RPBE//rev-vdW-DF2 run on reaction RuCp2(g) + 25/3 O3(g) → Ru(s) + 10 CO2(g) + 5 H2O(g) (remark: this method missed its lab check, putting depositions too far uphill) finished: electronic reaction energy = -64.14 eV, reaction free energy with each gas at 1 bar (200 °C) = -67.52 eV, reaction free energy with each gas at 1 bar (300 °C) = -68.32 eV, reaction free energy with each gas at 1 bar (400 °C) = -69.11 eV
r2SCAN+rVV10 run on O-covered ZrN(100) at a coverage of 2.4 O atoms/nm², starting from the clean surface, removal of one surface atom as NO(g), 0.84 nm² supercell (remark: not checked against measurements; a rebuilt layer, which a real surface needn't reach; an upper bound) finished: removal energy (at the easiest site found, with any ligands taken from the surface) = 6.47 eV
HSE06 on r2SCAN+rVV10 geometries run on sphalerite-structure ZnO:(Li,Y) with 16.7 at.% Li and 16.7 at.% Y relative to all cations, zero external stress, random alloy modelled by one Zn₃₂Li₈Y₈O₄₈ SQS (remark: not checked against measurements) finished: energy relative to the wurtzite phase = 47.3 meV per formula unit
LAK on r2SCAN geometries run on a-InGaZnO (In:Ga:Zn = 3:1:1), O atom (bonded to 1 In, 1 Ga and 2 Zn; 3.40 Å from the defect) at an O vacancy with one H 2.8 Å away (charge -1; as H on metal; the missing O was bonded to 3 In; the metals nearest to the vacant site are In at 1.6 Å, In at 1.8 Å, In at 2.3 Å, In at 3.2 Å and Ga at 3.6 Å) (remark: such values missed their lab check; a learned potential made the glass; it may ionize in a larger cell; metals trap two of the electrons, and in HSE06 such forms are almost never as stable as charge +1) finished: quadrupole coupling C_Q of ¹⁷O = 2.21 MHz